Calculated properties

OH-terminated Si(111) (one OH per top Si) with 5.2 OH per nm² replaced by Cl, removal of one surface atom as SiCl(g), A = 1.15 nm² per surface cell by r2SCAN+rVV10 (remark: not checked against measurements; an upper bound) -> removal energy (at the easiest site found, with any ligands taken from the surface) 6.25 eV